According to B3LYP-D4/C-PCM with 12 explicit outer waters, the aqueous [PdCl<sub>3</sub>(H<sub>2</sub>O)]⁻ ion (square planar, spin multiplicity 1) has a mean bond length from Pd to Cl of 2.338 Å, a mean bond length from Pd to water of 2.077 Å, a number of hydrogen bonds donated to the outer waters of 2 and a number of hydrogen bonds accepted from the outer waters of 5.

According to B3LYP-D4/C-PCM with 12 explicit outer waters, the neutral complex [PdCl(OH)(H<sub>2</sub>O)<sub>2</sub>] in water (square planar, spin multiplicity 1) has a mean bond length from Pd to Cl of 2.316 Å, a mean bond length from Pd to hydroxide of 1.987 Å, a mean bond length from Pd to water of 2.091 Å, a number of hydrogen bonds donated to the outer waters of 4 and a number of hydrogen bonds accepted from the outer waters of 5.